Simulation summary

PET-OMAD-S (machine-learned potential) run on rhombohedral AgSbTe₂ finished: B0 = 54 GPa [experimental value: AgSbTe2 (Fm-3m): bulk modulus = 45 GPa]
GGA-PBEsol run on A15 V₃Ge (#223) finished: B0 = 202 GPa [experimental value: bulk modulus = 176.7 GPa (A15, 4 K, adiabatic)]
GGA-PBEsol run on Zn₄Se₃O (#215) finished: B0 = 77 GPa
GGA-PBEsol run on half-Heusler ScPtSb finished: B0 = 126 GPa
GGA-PBEsol run on cubic BaSnO₃ finished: B0 = 152 GPa [experimental value: bulk modulus = 145.87 GPa (ceramic, 298 K, 95% dense, derived from measured E and G)]
GGA-PBEsol run on antifluorite Rb₂O (#225) finished: B0 = 27 GPa
GGA-PBEsol run on half-Heusler MgAgAs finished: B0 = 75 GPa
r²SCAN run on Sr (Fm-3m) finished: B0 = 12 GPa [experimental value: bulk modulus = 12.1 GPa (isothermal, piston-cylinder compression)]
GGA-PBEsol run on rocksalt ScS, at 2.5 GPa finished: B0 = 121 GPa
GGA-PBEsol run on NiCuAl₃ (#156) finished: B0 = 130 GPa
PET-MAD-S 1.6 (machine-learned potential) run on Ta₃HfC₄ (#221) finished: B0 = 252 GPa
GGA-PBEsol run on HfTi2C3 (I4/mmm) finished: B0 = 254 GPa
r²SCAN run on ScInN₂ (#123) finished: B0 = 198 GPa
EAM (force field) run on TiWCuNi (#216) (remark: doubtful: the cell is unstable against strain in DFT) finished: B0 = 178 GPa
GGA-PBEsol run on TiTaNb2 (P4mm) finished: B0 = 167 GPa
GGA-PBE run on rocksalt CsF finished: B0 = 21 GPa [experimental value: bulk modulus = 25 GPa]